At the CHGNet 0.3.0 (machine-learned potential) level, tetragonal BaCoCuO5Y (No. 99) (+1% uniaxial strain along [100]) shows a volume of 13.2 Å3/atom. According to DFT (PBEsol), an isolated sheet of S4TaW (+4.5% biaxial strain in its plane) has a mean nearest-neighbour distance of 2.445 Å, a thickness between the outermost atoms of 3.025 Å, a minimum first-shell coordination distance d_min of S of 2.436 Å and a longest S bond length in the first coordination shell of 2.500 Å. According to vdW-DF2, 2H-Te2W (-3% biaxial strain in the (0001) plane) has a volume of 28.5 Å3/atom. According to r2SCAN meta-GGA, HfNbO4 (I41/a) has an E_form of -3.13 eV atom⁻¹. At the HSE06 hybrid DFT level, monoclinic HgP2 (No. 14) shows a calculated direct gap E_g,dir of 0.910 eV. According to HSE06 hybrid DFT, orthorhombic GaInN4Sc2 (No. 25) has a calculated direct gap E_g,dir of 2.999 eV. At the DFT (PBEsol) level, RhCo (P3m1) (P3m1 order with 12% unlike pairs) shows a theoretical density of 11.05 g/cm^3, a mean nearest-neighbour distance of 2.502 Å, an a-axis lattice constant of 2.606 Å and a unit-cell parameter c of 16.54 Å. According to r2SCAN meta-GGA, cubic S3W (No. 221) has a volume of 25.4 Å3/atom. At the HSE06 hybrid DFT level, an isolated sheet of GeSb2Se2Te2 (remark: doubtful: the step to a band edge, which was taken from another method's bands, may not hold here) shows an electron affinity (EA) of 4.91 eV. According to PET-MAD-S 1.6 (machine-learned potential), trigonal Cd2MgS4Zn (No. 156) (-3.6% uniaxial strain along [11-20]) has an E_strained − E_unstrained of 5.689 meV per atom and a uniaxial stress (tension positive) of -2.172 GPa. According to DFT (PBEsol), tetragonal NbO6RuSr2 (No. 123) has an a-axis lattice constant of 5.597 Å, a unit-cell parameter c of 3.971 Å, a theoretical density of 6.210 g/cm^3, a mean nearest-neighbour distance of 2.132 Å, a minimum first-shell coordination distance d_min of Ru of 1.985 Å and a longest Ru bond length in the first coordination shell of 2.005 Å. According to r2SCAN meta-GGA, W4NbC5 (I4/mmm) has an electronic density of states near the Fermi level (within about 0.2 eV) of 0.452 states/eV per atom.